Calculated properties

## indium gallium aluminum phosphide (InGa3AlP5) (R3m), +2.25% biaxial strain parallel to (0001), zero out-of-plane strain
DFT-r2SCAN results
remark: without LO-TO splitting
highest-frequency Γ mode without LO–TO splitting: 442 cm-1

## NbWS3Se, sheet
DFT-PBEsol results
density of electronic states g(E) within roughly 0.2 eV on either side of the Fermi level: 0.526 states/eV per atom

## hcp zirconium
DFT-PBE results
lowest optical phonon frequency at Γ (imaginary shown as negative): 76.18 cm-1

## intermetallic PdIrAl4 (P4/mmm)
DFT-PBE results
density: 6.418 g/cm³
⟨d_NN⟩: 2.568 angstrom
unit-cell edge length a: 4.328 angstrom
unit-cell edge length c: 5.617 angstrom
mean Ir-site bond distance (CN = 8): 2.563 angstrom

## Al3B5N8 (Pm)
rev-vdW-DF2 results
unit-cell edge length a: 7.752 angstrom
lattice parameter b: 2.673 angstrom
unit-cell edge length c: 8.783 angstrom
density: 2.405 g/cm³
⟨d_NN⟩: 1.525 angstrom
conventional unit-cell parameter β: 110.4 °

## ZrHf2SSe5 (P3m1), [0001] axis strained uniaxially by -0.5%
rVV10 results
ΔE vs. the undeformed cell: 0.084 meV atom⁻¹
uniaxial stress σ (positive in tension): -0.217 GPa

## strontium lead niobium oxide (SrPbNb2O6) (P4/mmm), [001] axis strained uniaxially by -1%
DFT-PBE results
mean ε_trans: 0.258 %

## tungsten molybdenum oxide (WMoO4) (P-6m2)
DFT-PBE results
m_e*: 0.64 m_e

## intermetallic Co3RhAl4 (Im-3m), same cell size and shape as Ru3RhAl4
DFT-r2SCAN results
magnetic moment per atom: 0.18 Bohr magnetons per atom

## Ti3V3GeSi2 (P-6), same cell size and shape as Ti3Co3GeSi2
DFT-PBEsol results
⟨d_NN⟩: 2.398 angstrom
mean V-site bond distance (CN = 12): 2.606 angstrom

## MgZnGaAl3O8 (R3m), (0001) biaxial strain, ε = +1.6%
HSE06@PBE results
calculated electronic band gap: 5.54 eV

## tin monoxide (SnO), freestanding sheet, uniaxial strain of +4% in the sheet plane, transverse to the shortest primitive vector, no Poisson relaxation
rSCAN results
remark: doubtful: it relaxed to a cell whose proportions differ from the given one's by over 8%
hole effective mass (harmonic mean over directions): 1.084 m_e
ΔE vs. the undeformed cell: -0.409 meV atom⁻¹
uniaxial stress as force per unit width (positive for tension): 0.071 N/m

## In4P2AsSb (Pmm2)
DFT-PBE results
volume per atom: 29.6 Å3/atom

## titanium scandium aluminum oxide (TiScAl2O6) (R3)
DFT-PBEsol results
density: 4.189 g/cm³
⟨d_NN⟩: 1.906 angstrom
unit-cell edge length a: 5.014 angstrom
unit-cell edge length c: 13.26 angstrom
mean Ti-site bond distance (CN = 6): 2.047 angstrom

## rhombohedral BiAlO3 (R3c), (0001) biaxial strain, ε = -2.25%
PET-OMAD-S+D3(BJ) (machine-learned potential) results
volume per atom: 10.4 Å3/atom

## Zn5STe4 (R3m)
PET-MAD-S 1.6 (machine-learned potential) results
lowest optical phonon frequency at Γ (imaginary shown as negative): 32.70 cm-1